First-principles data

tetragonal TiVMo₄ [P4/mmm] / DFT-r2SCAN / absorption cross section per unit volume of a small sphere in water from 400 to 700 nm 10 μm²/μm³ / absorption cross section per unit volume of a small sphere in water from 700 to 1350 nm 3.5 μm²/μm³
tetragonal YRhInAl₄ [P4/mmm] / DFT-r2SCAN / imaginary part of the dielectric constant due to interband transitions at 0.5 eV 25 / imaginary part of the dielectric constant due to interband transitions at 0.75 eV 23 / imaginary part of the dielectric constant due to interband transitions at 1 eV 18 / imaginary part of the dielectric constant due to interband transitions at 1.25 eV 18 / imaginary part of the dielectric constant due to interband transitions at 1.5 eV 19 / imaginary part of the dielectric constant due to interband transitions at 2 eV 18
orthorhombic Cs₈Sb₂Se [Immm] / r²SCAN+rVV10 / formation enthalpy -0.77 eV atom⁻¹
monoclinic Na₂Y₃(TeO₃)₄Cl₃ [C2/c] / DFT-r2SCAN / occupation n_4d per Y atom 1.1 / DOS-weighted average of E − E_VBM over occupied Y 4d states -3.02 eV / occupation n_5s per Te atom 1.3 / DOS-weighted average of E − E_VBM over occupied Te 5s states -8.08 eV / occupation n_5p per Te atom 1.9 / DOS-weighted average of E − E_VBM over occupied Te 5p states -4.02 eV
rhombohedral In₂AlMoO₆ [R3] / r²SCAN+U / energy separation to the next valence band of the same spin 0.07 eV
monoclinic RbLiPuO₃ [P2₁/m] / r²SCAN+U / abs(m_spin) on Pu (SOC) 3.34 μB / total spin magnetic moment with spin-orbit coupling 3.85 μB per formula unit
orthorhombic La₂Cu₅Si₃ [Ibam] / DFT-r2SCAN / plasma energy ħω_p 3.33 eV / Fermi velocity v_F (rms) 3.78 ×10⁵ m/s / ρ·λ 18.6 ×10⁻¹⁶ Ω m² / lowest Drude plasma frequency 3.24 eV / maximum plasma frequency 3.45 eV / ρλ product along the best axis 17.8 ×10⁻¹⁶ Ω m²
rhombohedral SrScBi₂ [R3̄m] / r²SCAN+rVV10 / ε′(633 nm) 3.9 / ε″(633 nm) 10
monoclinic CoRuP₄ [P2/m] / DFT-r2SCAN (remark: metallic, and in good metals electrons carry most of the heat) / ratio of bulk to shear moduli (K/G) 1.31 / longitudinal elastic wave velocity (v_l) 8.09 km s⁻¹ / shear wave velocity 4.98 km s⁻¹ / mean sound velocity v_m 5.49 km s⁻¹ / Debye temperature (Θ_D) 682 K / κ_min 1.7 W/mK
tetragonal LaGaO₂S [P4mm] / DFT-r2SCAN / ab-plane hole mass 1.1 m0 / hole effective mass along c 31 m0
monoclinic Cs₃RbK₂Cl₆ [C2/m] / r²SCAN+rVV10 / m_e* at 2° from the ab-plane normal 0.46 m0 / m_e* perpendicular to that axis 0.43 m0
rhombohedral Y₈P₃OS₄ [R3̄m] / DFT-r2SCAN / absorption cross section per unit volume of a small sphere in water from 400 to 700 nm 27 μm²/μm³ / absorption cross section per unit volume of a small sphere in water from 700 to 1350 nm 16 μm²/μm³
AuSnTe3 [P-1] / r²SCAN+rVV10 / unscreened Drude plasma energy 2.51 eV / minimum unscreened ħω_p over polarizations 0.47 eV / lowest plasmon excitation energy 15.40 eV / absorptance averaged over the solar spectrum in the opaque limit 52 % / luminous transmittance of a 10 nm thick film 28 % / hyperbolic window width 0.11 eV
tetragonal MgMnAu₂ [P4/mmm] / DFT-r2SCAN / μ_0M_s 0.75 T / DOS spin polarization at E_F -22 %
CrB-type VB [Cmcm] / DFT-r2SCAN (remark: metallic, and in good metals electrons carry most of the heat) / electronic thermal conductivity from the Wiedemann–Franz law at 300 K 73 W/mK / ratio of bulk to shear moduli (K/G) 1.16 / longitudinal elastic wave velocity (v_l) 10.4 km s⁻¹ / shear wave velocity 6.58 km s⁻¹ / mean sound velocity v_m 7.23 km s⁻¹ / Debye temperature (Θ_D) 1037 K / κ_min 3.0 W/mK
cubic TiNi₄Ir [F4̄3m] / DFT-r2SCAN / total magnetic moment per atom 0.27 μ_B/atom